| crystal | space group | system | functional | remark | result |
|---|---|---|---|---|---|
| amorphous Si3N4 with 4.3 NH2 and 4.3 NH per nm² | - | N atom (bonded to 2 C and Hf; one of 3 alike) of intact adsorbed Hf(NMe2)4, coverage 0.86 per nm² | r²SCAN ΔSCF on r²SCAN+rVV10 geometries | its lab check passed, but had no case like this; one small patch, and a learned potential made the glass; the surface is metastable, as it has a lower form; a bond of the surface opens | BE(N 1s) relative to E_vac of the surface prior to adsorption (single-line experimental calibration) 402.23 eV; ΔBE(N 1s) vs. the substrate peak 1.21 eV; N 1s core-level shift excluding final-state screening, relative to the same line of the substrate 0.98 eV; final-state contribution to the N 1s core-level shift relative to the substrate peak 0.23 eV |
| cleavage of the SF4–Cl bond in gas-phase SF4Cl | - | - | B2GP-PLYP-D3(BJ)//ωB97X-D3(BJ) | not checked against measurements | bond dissociation energy D_0 0.15 eV |
| amorphous In-Ga-Zn oxide (In:Ga:Zn = 2:1:1) | - | O atom (of a hydroxyl; neighbours Ga at 1.98 Å (which has 5 O), In at 2.32 Å (5 O), In at 2.34 Å (5 O); H at 0.986 Å; 0.99 Å from the defect) at interstitial H (charge +1; as a hydroxyl; nearest metals Ga at 2.4 Å, In at 2.7 Å, In at 2.8 Å, Ga at 2.9 Å and Zn at 3.0 Å) | DFT (r2SCAN) | not checked against measurements; a learned potential made the glass; without the cell's charged background, about 0.2 eV higher per unit of positive charge; with the core hole its sign may differ | O 1s BE shift (initial state only) vs. mean O BE of the defect-free film 0.80 eV; change in the atom's initial-state O 1s binding energy on introducing the defect 1.33 eV |
| Al vacancy on Al-terminated fluorite AuAl2(111) | - | ideal cut, lowest-energy termination | DFT (r2SCAN) | not checked against measurements; this ideal face wouldn't be stable in equilibrium | effective formation energy at 300 °C relative to the stoichiometric bulk crystal 0.32 eV |
| tetragonal (P42/nmc) phase of HfO2 doped with Mg on 3.12% of cation sites, with 1.56% of the O sites vacant for charge compensation | - | clamped to the polar phase's (111) plane at -2% biaxial strain, in its own lowest orientation, one quasi-random Hf31MgO63 cell | r²SCAN+rVV10 | the tetragonal cell is distorted, and is tetragonal only on average | volumetric mass density 10.388 g/cm3; effective polar phonon frequency ω_eff 208 cm^-1 |
| aqueous [SnCl5(H2O)]⁻ ion | - | octahedral, singlet | ωB97M-V/SMD//B3LYP-D4 with no outer waters | - | Sn partial atomic charge (IAO) 1.34 e; average intrinsic atomic orbital (IAO) charge per Cl ligand -0.50 e; total IAO partial charge of the H₂O ligand 0.17 e; highest IAO charge on any H atom 0.440 e |
| α-quartz silicon dioxide | P3221 | F_i-F_i associate, charge -1, spin 1/2, about C1 symmetry, nucleus: O with 2 Si at 1.63 to 1.75 Å, 2.25 Å from the atom with the most spin | hybrid DFT (HSE06) | this charge is never the stable one; HSE06, which gave the structure, may spread the hole too far | p-orbital spin population in the atom's PAW sphere 0.305 electrons |
| gaseous ZnEt(iPr)⁺ | - | doublet, cation of: ethyl(isopropyl)zinc | ωB97X-D3(BJ) | - | Zn Hirshfeld charge 0.59 e; ethyl ligand charge (Hirshfeld) 0.06 e; net Hirshfeld charge on the isopropyl fragment 0.34 e; Hirshfeld spin density on Zn 0.07; ethyl ligand spin population from Hirshfeld analysis 0.24; Hirshfeld spin population on the isopropyl ligand 0.68 |
| amorphous InGaZnO4 with a surface OH density of 6.9 nm⁻² | - | reaction O-InMe(dmp)* + H2O → O-In(OH)(dmp)* + CH4 (co-reactant's ligand exchange; following O-H* + InMe2(dmp) → O-InMe(dmp)* + CH4; the grafted In is bonded to two O of the surface; dmp = 3-dimethylaminopropyl), 1.16 nm² cell | HSE06-D3(BJ)//r²SCAN+rVV10 | one patch of a glass that a learned potential made | slab LUMO energy relative to vacuum after the reaction step (any gaseous product removed) -3.51 eV |
| In-Ga-Zn oxide (amorphous, 1:3:2 metal atomic ratio) | - | O atom (of a hydroxyl; neighbours Ga at 1.84 Å (which has 4 O), In at 2.17 Å (6 O); H at 0.997 Å; 1.0 Å from the defect) at interstitial H (charge +1; as a hydroxyl; nearest metals Zn at 2.4 Å, Ga at 2.4 Å, In at 2.7 Å, Zn at 3.1 Å and In at 3.1 Å), 1 eV broadening, energy scale calibrated to ZnO's measured peak | r²SCAN with a full core hole | not checked against measurements; a learned potential made the glass | oxygen K-edge photoabsorption cross section at peak 1 of 3 0.69 Mb; O K-edge absorption cross section at the 2nd of 3 peaks 1.34 Mb; O K-edge XANES intensity at the top of peak 3 of 3 (as a cross section) 0.49 Mb |
| isolated neutral Re–Hg atom pair | - | lowest electronic state found, head-on collision, by centre-of-mass energy | scalar-relativistic PBE0 | not checked against measurements; lacks spin-orbit coupling, which matters here | apsis of the collision at 1 eV 2.375 angstrom; apsis of the collision at 3 eV 2.144 angstrom; apsis of the collision at 10 eV 1.859 angstrom; apsis of the collision at 30 eV 1.577 angstrom; apsis of the collision at 100 eV 1.272 angstrom |
| Pca2₁ HfO2 with 18.8% Lu on cation sites, compensated by vacancies on 4.69% of O sites | - | stress-free, one quasi-random Hf26Lu6O61 cell | DFT (r2SCAN) | the polar phase is strongly distorted; a more distorted form of the stress-free polar phase is lower | direction-averaged clamped-strain static permittivity 23.6; static dielectric constant along the long a axis at fixed strain 20.2; low-frequency dielectric constant along [010], clamped cell 24.0; ε33^S (static, polar axis c) 26.5 |
| I atom elimination from MoO2I upon gas-phase electron capture to leave the MoO2⁻ anion | - | - | ωB97M-V//ωB97X-D3(BJ) | not checked against measurements | thermochemical threshold at 0 K 0.98 eV |
| gas-phase reaction SbCl3(NH2Me) → SbCl3 + MeNH2 | - | - | a collision-limit estimate on PBE0-D3(BJ) | not checked against measurements | log10 of an upper bound on the high-pressure rate constant in s⁻¹ at 200 °C 11.5; log10 of an upper bound on the high-pressure rate constant in s⁻¹ at 300 °C 12.5 |
| bare NiAl(110) | - | C atom (bonded to 3 H and N; one of 4 alike) of intact adsorbed SiMe2(NMe2)2, coverage 1.08 per nm² | RPBE ΔSCF on r²SCAN+rVV10 geometries | not checked against measurements; the hole is probably overscreened in this small cell | C 1s core-level shift relative to C bonded to 3 H and N in gas-phase SiMe2(NMe2)2 after adding the work function of the adsorbate-free surface -0.21 eV |
| aqueous [In(C6H4N3)(H2O)5]²⁺ ion | - | octahedral, singlet, ligand bound by 1 ring N; ligand, in any protonation state: benzotriazole | ωB97M-V/SMD//B3LYP-D4 with 12 explicit outer waters | - | total intrinsic atomic orbital (IAO) charge on the outer waters 0.57 e |